First-principles data

compound  symmetry  system  theory  remark  energy of substitution [eV]
tetragonal magnesium aluminum oxide MgAl2O4  #141  Au_Al, 1/8 substitution  revTPSS  doubtful: it includes the strain energy of another functional's geometry  9.55
cubic intermetallic TiCr2  #227  Lu_Ti, 1/8 substitution  PET-OMat-S (machine-learned potential)  -  1.46
hexagonal intermetallic ZrNiAl  #189  Hf_Zr, 1/9 substitution  PET-OMAD-S (machine-learned potential)  -  0.03
monoclinic AlAsGa7P7  #8  Ge_P (site 1 of 7), 1/14 substitution  hybrid DFT (HSE06)  doubtful: it includes the strain energy of another functional's geometry  1.89
M'-type O4TaY  -  Na_Y, 1/4 substitution  DFT (PBEsol)  -  9.65
In2SnTe  I-42d  Zn substituting for In, 1 in 16  DFT (r2SCAN)  -  0.58
orthorhombic tantalum niobium molybdenum sulfide TaNbMo2S8  #25  Fe_Nb, 1/4 substitution  BEEF-vdW  -  1.53
Pd5S2  P-1  Cu substituting for Pd (10-fold site), 1 in 20  r2SCAN+rVV10  doubtful: it includes the strain energy of another functional's geometry  0.14
wolframite-type GaTaO4  P2/c  Sc substituting for Ga, 1 in 4  r2SCAN+rVV10  -  -4.54
monoclinic hafnium zirconium nitride HfZr7N8  #12  C_N (site 4 of 4), 1/24 substitution  DFT (r2SCAN)  -  1.20
orthorhombic barium titanium oxide BaTiO3  #20  Se_O (site 3 of 5), 1/18 substitution  MACE-MPA-0 (machine-learned potential)  -  4.32
orthorhombic calcium iridium zinc germanide Ca2Ir4ZnGe3  #21  Sb_Ge (5-fold site), 1/9 substitution  DFT (PBEsol)  -  0.75